Computed values

r²SCAN+U run on Ba2Y2Mn4O11 in Cmmm finished: c-axis electron effective mass = 0.58 m_0, electron effective mass along b = 3.5 m_0, electron effective mass m_e* along the a direction = 31 m_0
r²SCAN+rVV10 run on Tl2SrUS4 in No. 10 finished: electron effective mass in a direction tilted 2 degrees from the a axis = 1.4 m_0, electron effective mass along b = 1.8 m_0, electron effective mass in a direction tilted 2 degrees from the perpendicular to the ab plane = 34 m_0
r²SCAN+rVV10 run on RbPuBr6 in No. 12 finished: electron effective mass m_e* along the a direction = 2.4 m_0, electron effective mass along b = 4.7 m_0
r²SCAN+U run on Bi4CoFe3O12 in P1 finished: electron effective mass along b = 7.1 m_0, m_e* (2° from [1−11]) = 22 m_0
r²SCAN run on Cs2NaIF6 in No. 2 finished: m_e* (11° from [01−1]) = 2.9 m_0, m_e* (20° from [1−10]) = 3.1 m_0, m_e* (8° from [111]) = 9.7 m_0
r²SCAN run on Ac2AsH3 in C2/m finished: electron effective mass along b = 0.24 m_0, electron effective mass in a direction tilted 28 degrees from the perpendicular to the ab plane = 0.36 m_0, m_e* (9° from [10−1]) = 2.9 m_0
r²SCAN run on AgInSiS4 in No. 82 finished: ab-plane effective electron mass = 0.27 m_0, c-axis electron effective mass = 0.37 m_0
r²SCAN run on Li4MnSi2S7 in No. 9 finished: electron effective mass in a direction tilted 9 degrees from the a axis = 16 m_0, electron effective mass in a direction tilted 9 degrees from the perpendicular to the ab plane = 31 m_0